Task: estimate the GLLB-SC result for tetragonal ordered BeS₀.₅Se₀.₅ (I-42d, no. 122) (under 10 GPa pressure).
Answer: calculated smallest direct gap 4.133 eV

Q: What does PBEsol give for cubic TaMoW₂ (Fm-3m, no. 225)?
A: The bulk modulus is 284 GPa.

Q: What does SCAN+rVV10 give for hexagonal ordered Ti₃In₀.₅Ga₀.₅ (P-6m2, no. 187)?
A: The formation energy per atom is -0.29 eV atom⁻¹.

Task: estimate the r²SCAN+SOC result for trigonal CoNi₂In₂ (P3m1, no. 156).
Answer: average DOS within approximately ±0.2 eV of the Fermi level 0.718 states/eV per atom, maximum atom-resolved spin moment 1.642 Bohr magnetons and magnitude of the largest atomic orbital magnetic moment 0.065 Bohr magnetons

Q: What does PBEsol give for rhombohedral LiTaN₂ (R-3m, no. 166) (remark: without LO-TO splitting)?
A: The ω_max(Γ) is 676 cm^-1.

Task: estimate the r2SCAN result for orthorhombic ordered Cd₀.₂Hg₀.₂Zn₀.₆Te (Imm2, no. 44).
Answer: electron effective mass 0.08 mₑ

Task: estimate the r2SCAN result for tetragonal MgAg₂SnS₄ (P-42m, no. 111) ((001) in-plane biaxial strain of -3%, no out-of-plane cell relaxation) (remark: without LO-TO splitting).
Answer: ω_max(Γ) 388 cm^-1

Task: estimate the r2SCAN result for tetragonal ordered Mg₀.₅Zn₀.₅Te (P-4m2, no. 115) ((001) in-plane biaxial strain of -2.25%, no out-of-plane cell relaxation).
Answer: lowest zone-centre optic mode frequency (negative when imaginary) 40.61 cm^-1, ⟨ε_∞⟩ 6.240, zero-frequency electronic refractive index (directional average) 2.498 and birefringence Δn (n_e − n_o) -0.032

Task: estimate the Stillinger-Weber (force field) result for tetragonal ordered Cd₀.₅Hg₀.₅S (I-42d, no. 122) ((100)-plane biaxial strain: +0.5%) (remark: without LO-TO splitting).
Answer: ω_max(Γ) 366 cm^-1

Task: estimate the PBEsol result for tetragonal K₂PdH₂ (I4/mmm, no. 139) (remark: doubtful).
Answer: ⟨ε_∞⟩ 6.218 and zero-frequency electronic refractive index (directional average) 2.494

Task: estimate the HSE06 result for cubic MgLaScCd (F-43m, no. 216).
Answer: average DOS within approximately ±0.2 eV of the Fermi level 0.858 states/eV per atom and ⟨v_F⟩ 3.154 10⁵ m/s

Task: estimate the HSE06 result for ZrPt2S2Te4 (P3m1).
Answer: average DOS within approximately ±0.2 eV of the Fermi level 0.235 states/eV per atom

Task: estimate the r2SCAN result for orthorhombic MgGeAsP (I2₁2₁2₁, no. 24).
Answer: m_h* (harmonic average over directions) 0.259 mₑ, maximum zone-centre phonon frequency ω_max of the modelled cell 366.0 cm^-1 and enthalpy of mixing ΔH_mix from the I-42d end members MgGeP₂ and MgGeAs₂ 4.462 meV per atom

Q: What does SevenNet-0 (machine-learned potential) give for BaAg2SiTe3Se (Cm)?
A: The formation energy per atom is -0.64 eV atom⁻¹.

Q: What does r²SCAN+SOC give for Ti2Ru3Al (P4/mmm) (+3.6% biaxial strain in the (001) plane)?
A: The atomic volume is 14.8 Å3/atom.

Task: estimate the r2SCAN result for trigonal CaScCu₂Pb₂ (P-3m1, no. 164).
Answer: atomic volume 22.2 Å3/atom

Q: What does PET-OMat-S (machine-learned potential) give for monoclinic CoPt₃ (C2/m, no. 12)?
A: The VRH shear modulus G is 78.37 GPa, the Hill-averaged Young's modulus is 209.5 GPa, the VRH Poisson's ratio is 0.337, the polycrystalline longitudinal elastic wave velocity v_l is 4.175 km s⁻¹, the isotropic aggregate V_S is 2.072 km s⁻¹ and the Debye temperature derived from elastic moduli is 282.9 K.

Task: estimate the r²SCAN+D4 result for cubic MgZnIn (F-43m, no. 216).
Answer: atomic volume 21.3 Å3/atom

Task: estimate the SCAN+rVV10 result for orthorhombic Au₂SiTe₃ (Cmc2₁, no. 36).
Answer: formation energy per atom 0.01 eV atom⁻¹

Q: What does PBEsol give for rhombohedral SrTiCl₆ (R-3m, no. 166) (remark: without LO-TO splitting)?
A: The ω_max(Γ) is 341 cm^-1.

Q: What does rigid-ion Morse (force field) give for monoclinic SrGe₄O₉ (C2, no. 5) (remark: without LO-TO splitting)?
A: The ω_max(Γ) is 972 cm^-1.

Q: What does r2SCAN give for tetragonal Sc₃Pd₂Au (P4/mmm, no. 123)?
A: The formation energy per atom is -0.91 eV atom⁻¹.

Q: What does PBEsol give for AuRhS2 (R-3m) (remark: doubtful)?
A: The c-axis length is 20.70 Å.

Q: What does r²SCAN-L give for tetragonal BaMgO₂ (P4/nmm, no. 129) (remark: doubtful)?
A: The m_h* (harmonic average over directions) is 1.588 mₑ.